Tungsten diffusing by the vacancy mechanism in Ag (space group Fm-3m) (Ag-site substitutional–vacancy pair, vacancy also on the Ag site) was studied in PBEsol on r2SCAN geometries, where its μ(W) at the transition state equals 1.80 Bohr magnetons. The solute W on the (111) surface of Ir (space group Fm-3m) (unreconstructed, with the B step (close-packed, with a triangular microfacet), on the vicinal (332) surface with terraces 12.5 Å wide, one W per 8.1 Å of step, with W in place of a top-layer Ir atom at the step's foot) was studied in RPBE on rescaled PBEsol geometries, where its μ(W) equals 0.0 Bohr magnetons.